Within LDA, ordered Ba0.5Sr0.25Ca0.25Se in Cmmm, orthorhombic is found to have a B0 of 48 GPa.
ordered Ba0.75Ca0.25S in Cmmm, orthorhombic was studied in LDA (remark: doubtful), where its CBM effective mass equals 0.41 m0.